First-principles data

Ra2Pa2O7 (Fd-3m) by r2SCAN, for its lowest face => surface energy 1.10 J/m², ionisation energy of the face 2.99 eV